DFT results

monoclinic HfO2 (P21/c), Zr on Hf's site next to interstitial O, charge +2, C1 symmetry by PBEsol at r²SCAN's lattice => mean distance from O to 2 O neighbours (for the defect's O) 1.490 Å